Calculated properties

| formula | space group | system | theory | remark | isotropic ⁸⁹Y hyperfine coupling a [MHz] | axial ⁸⁹Y hyperfine coupling b (A∥ = a + 2b) [MHz] |
|---|---|---|---|---|---|---|
| ordered Hf$_{0.5}$Zr$_{0.5}$O$_2$ | Pc, #7 | pair made of fluorine on the oxygen site and yttrium on the zirconium site, polar orthorhombic phase, Hf and Zr in alternate (001) planes, charge -1, spin 1/2, on the O site with 1 Hf and 2 Zr at a mean 2.11 Å, about C1 symmetry, nucleus: Y with 7 O at 2.14 to 3.05 Å and 1 F at 2.34 Å, part of the defect, 4.01 Å from the atom with the most spin | DD-PBE0 on HSE06 geometries | hardly checked against measurements for such a metal; this charge is never the stable one; the isotropic part lacks core polarization | 0.12 | -0.04 |
| monoclinic HfO$_2$ | - | pair made of sulfur on the oxygen site and yttrium on the hafnium site, charge 0, spin 1/2, on the O site with 3 Hf at a mean 2.08 Å, about C1 symmetry, nucleus: Y with 6 O at 2.16 to 2.32 Å and 1 S at 2.90 Å, part of the defect, 2.9 Å from the atom with the most spin | DD-PBE0 on HSE06 geometries | this charge is never the stable one; the isotropic part lacks core polarization | -4.56 | -1.65 |
| bixbyite Y$_2$O$_3$ | - | pair made of fluorine on the oxygen site and a vacancy on the yttrium sublattice, charge -1, spin 1/2, on the Y site with 6 O at a mean 2.28 Å, about C1 symmetry, nucleus: Y with 6 O at 2.23 to 2.32 Å, 2.3 Å from the atom with the most spin | DD-PBE0 on HSE06 geometries | this charge is never the stable one; the isotropic part lacks core polarization | 6.57 | -0.44 |
| zircon-type HfSiO$_4$ | - | pair made of yttrium on the hafnium site and hydrogen in an interstitial position, charge +1, spin 1/2, about C1 symmetry, nucleus: Y with 8 O at 2.14 to 2.63 Å and 1 H at 2.62 Å, part of the defect, 2.63 Å from the atom with the most spin | DD-PBE0 on HSE06 geometries | the isotropic part lacks core polarization | 3.69 | -1.00 |
| baddeleyite (ZrO$_2$) | - | pair made of chlorine on the oxygen site and yttrium on the zirconium site, charge +1, spin 1/2, on the O site with 3 Zr at a mean 2.09 Å, about C1 symmetry, nucleus: Y with 6 O at 2.17 to 2.36 Å and 1 Cl at 2.74 Å, part of the defect, 3.76 Å from the atom with the most spin | HSE06 | this charge is never the stable one; the isotropic part lacks core polarization | 0.32 | -0.05 |
| anatase TiO$_2$ | - | pair made of fluorine on the oxygen site and yttrium on the titanium site, charge +1, spin 1/2, about C2v symmetry, nucleus: Y with 5 O at 2.14 to 2.33 Å and 1 F at 2.22 Å, part of the defect, 2.33 Å from the atom with the most spin | r2SCAN on HSE06 geometries | a lower, rearranged state exists; the isotropic part lacks core polarization | 5.30 | -0.45 |